Computed values

[hybrid DFT (HSE06)] Ag7Te2Br3 (space group Cmc21): calculated VBM–CBM gap = 1.52 eV
[hybrid DFT (HSE06)] yavapaiite-type BaGe(PO4)2: calculated VBM–CBM gap = 6.55 eV